{"compound": "Mo1 Se6 Te2 W3", "space_group": "P3m1, #156", "system": "+1.5% biaxial strain parallel to (0001)", "method": "GLLB-SC", "average electron effective mass [m_e]": 0.68}
{"compound": "CSi2O6", "space_group": "C2", "method": "DFT-r2SCAN", "average electron effective mass [m_e]": 0.52}
{"compound": "Al1 Ga1 In1 N3", "space_group": "Cmc2_1, #36", "system": "+0.5% biaxial strain parallel to (010)", "method": "DFT-PBEsol", "average electron effective mass [m_e]": 0.17}
{"compound": "Ge1 O6 Si1 Sn2", "space_group": "R3, #146", "method": "DFT-PBEsol", "average electron effective mass [m_e]": 0.88}
{"compound": "Al1 Ga7 N8", "space_group": "Cm, #8", "system": "[010] axis strained uniaxially by -0.5%", "method": "DFT-PBE", "average electron effective mass [m_e]": 0.18}
{"compound": "Nb1 O6 Pb2 Sc1", "space_group": "Pmm2, #25", "system": "[010] axis strained uniaxially by -1.6%", "method": "TPSS", "remark": "doubtful", "average electron effective mass [m_e]": 0.90}
{"compound": "In1 O8 Sc3 Zn2", "space_group": "R-3m, #166", "method": "DFT (LDA)", "average electron effective mass [m_e]": 0.35}
{"compound": "Ge3 O8 Sn1", "space_group": "Immm, #71", "system": "[010] axis strained uniaxially by +1.6%", "method": "DFT-PBEsol", "average electron effective mass [m_e]": 0.20}
{"compound": "NaCl-type SrS", "method": "DFT-r2SCAN", "average electron effective mass [m_e]": 0.42}
{"compound": "MgZn3O4", "space_group": "P3m1", "system": "-2.25% biaxial strain in the (10-10) plane", "method": "vdW-DF-C09", "average electron effective mass [m_e]": 0.20}
{"compound": "Pb2 S1 Se5 Sn4", "space_group": "Cm, #8", "system": "[001] axis strained uniaxially by -1%", "method": "DFT-PBE", "remark": "doubtful: the gap is so narrow that the bands may be inverted", "average electron effective mass [m_e]": 0.15}
{"compound": "α-quartz GeO2", "method": "mBJ", "average electron effective mass [m_e]": 0.53}
{"compound": "orthorhombic GeS", "space_group": "Pnma, #62", "system": "-0.5% biaxial strain parallel to (100)", "method": "rev-vdW-DF2", "average electron effective mass [m_e]": 0.25}
{"compound": "Hf1 S1 Se1", "space_group": "Pm, #6", "method": "PBE+D3(BJ)", "average electron effective mass [m_e]": 0.45}
{"compound": "Al3 In1 N4", "space_group": "Pm-3m, #221", "system": "at p = 6 GPa", "method": "DFT (LDA)", "average electron effective mass [m_e]": 0.36}
{"compound": "S4 Se2 W3", "system": "2D sheet, under an in-plane biaxial strain of +1.2%", "method": "DFT-PBEsol", "average electron effective mass [m_e]": 0.30}
{"compound": "Nb2 Ni1 O8 Sn1", "space_group": "C2/m, #12", "system": "+1% biaxial strain parallel to (001)", "method": "DFT-PBE", "remark": "doubtful", "average electron effective mass [m_e]": 5.83}
{"compound": "NiTa2O6", "space_group": "P-1", "system": "-2% biaxial strain in the (001) plane", "method": "DFT-PBEsol", "remark": "doubtful", "average electron effective mass [m_e]": 3.08}
{"compound": "Al1 As3 Ga3 P1", "space_group": "Amm2, #38", "system": "[010] axis strained uniaxially by -0.8%", "method": "DFT (LDA)", "average electron effective mass [m_e]": 0.07}
{"compound": "In1 N4 Sc2 Y1", "space_group": "Cm, #8", "method": "DFT-PBEsol", "remark": "doubtful", "average electron effective mass [m_e]": 0.40}
{"compound": "Ge2 Hf1 O8 Ti1", "space_group": "Pmm2, #25", "system": "[010] axis strained uniaxially by +3%", "method": "optB88-vdW", "average electron effective mass [m_e]": 0.38}
{"compound": "Hf1 O6 Sr2 Ti1", "space_group": "Pmm2, #25", "method": "DFT-r2SCAN", "average electron effective mass [m_e]": 1.34}
{"compound": "Sn3S5Se", "space_group": "P3m1", "method": "PBE+D3(BJ)", "average electron effective mass [m_e]": 0.37}
{"compound": "Al2 As2 In1 P1", "space_group": "I-4m2, #119", "system": "at p = 2 GPa", "method": "PW91", "average electron effective mass [m_e]": 0.10}